Simulation summary

| crystal | method | remark | adatom adsorption energy, E_ads = E(slab+atom) − E(slab) − E(atom) [eV] |
|---|---|---|---|
| isolated Ti adatom on Pt(111) under 1.5% biaxial tensile strain | RPBE | the same calculation in r2SCAN+rVV10 missed its lab check on metal adatoms; the program warned about an electronic state | -6.454 |
| isolated Ta adatom on Mo(110) under 1.5% biaxial tensile strain | RPBE | the same calculation in r2SCAN+rVV10 missed its lab check on metal adatoms | -6.438 |
| a single W adatom on one layer of pseudomorphic Ir on Rh(111) | RPBE | the same calculation in r2SCAN+rVV10 missed its lab check on metal adatoms; the added element's arrangement is assumed | -6.318 |
| lone Pt adatom on 3% biaxially compressed Ru(0001) | r2SCAN+rVV10 | this method missed its lab check on metal adatoms | -5.444 |